Computed values

| Crystal | Symmetry | System | Theory | Remark | Isotropic ¹⁷⁷Hf hyperfine coupling a [MHz] | Axial ¹⁷⁷Hf hyperfine coupling b (A∥ = a + 2b) [MHz] |
|---|---|---|---|---|---|---|
| monoclinic HfO2 | P21/c | In on Hf's site next to a vacancy of O, charge 0, spin 1/2, on the O site with 3 Hf at a mean 2.08 Å, about C1 symmetry, nucleus: Hf with 6 O at 2.03 to 2.16 Å, 3.86 Å from the atom with the most spin | DD-PBE0 on HSE06 geometries | this charge is never the stable one; the isotropic part lacks core polarization | 59.9 | 6.06 |
| zircon-type hafnium silicate | - | hafnium monovacancy (VHf), charge -1, spin 1/2, about C1 symmetry, nucleus: Hf with 8 O at 1.97 to 2.36 Å, 2.36 Å from the atom with the most spin | r2SCAN on HSE06 geometries | this charge is never the stable one; the isotropic part lacks core polarization | -12.1 | -0.49 |